Calculated properties

Within r2SCAN on HSE06 geometries, Al_{Si}–Li_{i} in α-quartz silica (charge -1, spin 1/2, about C1 symmetry, nucleus: Si with 4 O at 1.63 to 1.70 Å and 1 Li at 2.62 Å, 2.65 Å from the atom with the most spin) (remark: this charge is never the stable one) is found to have a net spin on the atom (in its Voronoi cell) of 0.186 electrons.
Within rev-vdW-DF2, Al(N(CH3)2)Cp adsorbed on Al-terminated D023-ZrAl3(110) (remark: this method missed its lab check) is found to have a formation energy (against Al(s), CH4(g), NH3(g) and H2(g)) of 5.31 eV.
Within HISS, substitutional Cl at the O site in amorphous InGaZnO4 quenched at 270 K/ps (at an O site originally bonded to Ga at 1.82 Å, In at 2.14 Å, In at 2.32 Å) (remark: a learned potential made the glass; not checked against measurements; one site in one model; includes a lasting rearrangement of the glass) is found to have a Fermi level, counted upwards from the conduction band minimum, at which the ion takes two electrons and parts into a neutral O vacancy and a distant ion (charge +1) of 0.12 eV.
Within r2SCAN+rVV10, a 5-atom Sb cluster on Ag(111) (lowest flat-lying form) is found to have a shortest Sb-Sb distance within the cluster of 2.88 Å, a shortest distance to a surface Ag atom of 2.81 Å, a net Bader charge on the cluster of 0.19 e, a net Hirshfeld spin moment on the cluster of 0.0 μB and an adhesion energy against the free cluster frozen in this shape (positive if bound) of 6.79 eV.
Within r2SCAN-D4//PBE0-D3(BJ), the gas-phase reaction CH3CH2NH2 → C2H5 + NH2 (remark: not checked against measurements) is found to have a reaction enthalpy at 298 K of 321.5 kJ/mol.
Within r2SCAN on r2SCAN+rVV10 geometries, an N atom (bonded to 2 C and Si, and to Hf of the surface; one of 2 alike) of intact adsorbed SiH(NMe2)3 on bare (-111) surface of monoclinic HfO2 (coverage 0.76 per nm²) is found to have a Bader charge of N (ground state) of -1.46 e, a Bader charge of N (with the core hole, counting its charge) of -1.29 e, an adsorbate's gain of Bader electrons with the core hole (which overstates the charge transfer) of 0.19 and a range of the initial-state N 1s shifts over the like atoms (highest less lowest) of 0.30 eV.
Ti on Si's site next to a vacancy of C in 4H-SiC (space group P63mc) (4H polytype, charge -2, on the C site with 4 Si at 1.88 to 1.90 Å and the Si site with 4 C at 1.88 to 1.89 Å, atom: Ti with 3 C at 2.12 to 2.19 Å and 3 Si at 2.59 to 2.64 Å, part of the defect) was studied in r2SCAN ΔSCF (remark: such values missed their lab check, which had only other elements), where its core-level Ti 2p binding-energy shift (relative to Ti on Si's site at charge 0) equals -1.74 eV, its initial-state part of the Ti 2p shift (relative to Ti on Si's site at charge 0) equals -1.29 eV and its final-state (screening) part of the Ti 2p shift (relative to Ti on Si's site at charge 0) equals -0.45 eV.
the gas-phase abstraction MoCp2Cl2 + H → MoCp2Cl + HCl was studied in PBE0-D3(BJ)//ωB97X-D3(BJ) (remark: the same calculation in ωB97M-V missed its lab check on transition metals' reaction enthalpies), where its reaction enthalpy at 298 K equals -139.7 kJ/mol.
Within HSE06 hybrid DFT, an As vacancy near the pseudomorphic In0.5Al0.5As/In0.5Ga0.5As(001) interface (8.1 Å into the In0.5Al0.5As from interface 2, at a site bonded to 2 Al + 2 In) (remark: one site in one model; one charge is only metastable; this method missed its lab check; includes rebonding) is found to have a mass-weighted displacement ΔQ between the charge states (+1/-1) of 14.7 amu^½ Å.
Within CCSD(T)//ωB97X-D3(BJ), the exchange reaction MoO2Br2(g) + TiCl4(g) → MoO2BrCl(g) + TiBrCl3(g) (remark: not checked against measurements) is found to have a reaction enthalpy at 298 K of 4.3 kJ/mol.
Within rev-vdW-DF2, the reaction Ni(tmeda)Cl2* + AlCl3* → Ni(tmeda)Cl* + AlCl4* on Al-terminated Ni2Al3(10-11) (tmeda: tetramethylethylenediamine) (remark: this method puts whole depositions too far uphill) is found to have a reaction energy (each species adsorbed separately) of 0.16 eV.
Within rev-vdW-DF2, adsorbed HCl on CoSi(100) (mixed Co/Si termination, H precoverage 15.4 nm⁻²) (1.17 nm² cell) (remark: this method missed its lab check on clean surfaces) is found to have an adsorption energy (negative if bound) of -0.30 eV.
Within harmonic transition-state theory on RPBE//rev-vdW-DF2, the reaction Ir(CH3C(O)CHC(CH2)O)* → Ir* + CH3C(O)CHC(CH2)O* on Ir(100) (remark: the barrier may be too low, as DFT didn't follow the whole path) is found to have a log10 of the forward rate constant in s⁻¹ (200 °C) of 5.0, a log10 of the forward rate constant in s⁻¹ (300 °C) of 6.3, a log10 of the forward rate constant in s⁻¹ (400 °C) of 7.3 and a log10 of the backward rate constant in s⁻¹ (300 °C, per site at unit coverages) of 9.4.
An O atom (of a hydroxyl; neighbours Zn at 2.10 Å (which has 5 O), In at 2.16 Å (6 O), In at 2.23 Å (5 O); H at 0.977 Å; 0.98 Å from the defect) at interstitial H (charge +1; as a hydroxyl; nearest metals Zn at 2.4 Å, Zn at 2.5 Å, Zn at 2.5 Å, In at 2.6 Å and In at 2.7 Å) in amorphous multicomponent oxide with In, Ga and Zn cations in a mole ratio of 5:1:3 was studied in LAK ΔSCF on r2SCAN geometries (remark: a learned potential made the glass; the structure isn't a minimum in HSE06; includes a lasting rearrangement of the glass; without the cell's charged background, about 0.2 eV higher per unit of positive charge), where its core-level O 1s binding-energy shift (relative to its element's mean in the defect-free film) equals 1.79 eV.
Within rev-vdW-DF2, the reaction AlCl2* + CuCl* → AlCl3* + Cu* on Al/Cu-terminated η2-CuAl(001) (axes b < c < a) (remark: the saddle is only one stage's, and another may be higher; DFT didn't follow the whole path) is found to have a Cu-Cl distance in the transition state (breaking bond) of 3.52 Å, a Al-Cl distance in the transition state (forming bond) of 2.23 Å, a magnitude of the transition state's imaginary frequency (rigid slab) of 34 cm-1, a net Bader charge on the adsorbate in the transition state of -1.73 e and a zero-point correction to the forward barrier of 0.00 eV.
A neutral Mg atom on Ga's site in pristine GaAs(001) c(4×4)β (1.28 nm² cell) was studied in r2SCAN+rVV10 (remark: this method missed its lab check; may include the trapping of the dopant's carrier), where its segregation energy from the ninth atomic layer to the third atomic layer (negative if favourable) equals -0.48 eV, its segregation energy from the ninth atomic layer to the fifth atomic layer (negative if favourable) equals -0.08 eV and its segregation energy from the ninth atomic layer to the seventh atomic layer (negative if favourable) equals -0.03 eV.